Calculated properties

With GGA-PBEsol, we obtain for Li2MoO4 (lithium molybdate) (Fd-3m) a lowest optical phonon at the zone centre (negative if imaginary) of 123.6 cm⁻¹.